HSE06 on r2SCAN geometries gives Si on As's site at the perfect screw dislocation in GaAs (F-43m) (Burgers vector 1/2⟨110⟩, line along ⟨110⟩, core structure: glide set, reconstructed with a double period, one defect per 16.0 Å of line) (remark: the same calculation in r2SCAN missed its lab check in Si) a binding energy to the dislocation (positive = attractive) at a Fermi level 0.17 eV above the VBM of 1.12 eV and a binding energy to the dislocation (positive = attractive) at a Fermi level 1.16 eV above the VBM of 0.54 eV. HSE06 on r2SCAN geometries gives He on an interstitial site at the 90° Lomer dislocation in silicon (Fd-3m) (Burgers vector 1/2⟨110⟩, line along ⟨110⟩, glide plane (001), core structure: 5/7 ring, one defect per 15.4 Å of line) (remark: the same calculation in r2SCAN missed its lab check; the crystal between the cell's cores is strongly sheared) a binding energy to the dislocation (positive = attractive) at a Fermi level 0.23 eV above the VBM of 0.66 eV and a binding energy to the dislocation (positive = attractive) at a Fermi level 0.93 eV above the VBM of 0.66 eV.